First-principles data

According to B3LYP-D4/C-PCM with no outer waters, the uncharged aqueous species [Pb(C6H6O7)(H2O)5] (distorted pentagonal pyramidal, singlet, ligand bound by 1 carboxyl O, protonated at alcohol O and carboxyl O; ligand, in any protonation state: citrate) has a r(Pb–O_carboxyl) of 2.357 Å, a shortest Pb–OH2 bond length of 2.643 Å and a largest Pb–Ow bond distance of 2.763 Å.